{"compound": "ZnWN2", "space_group": "P63/mmc", "method": "PET-OMat-S (machine-learned potential)", "elastic stiffness constant C44 [GPa]": 18.35, "VRH Poisson's ratio": 0.383, "longitudinal sound velocity vl (polycrystalline) [km s⁻¹]": 5.720, "transverse wave speed cT in a polycrystalline solid [km s⁻¹]": 2.489, "Debye temperature (elastic) [K]": 386.8}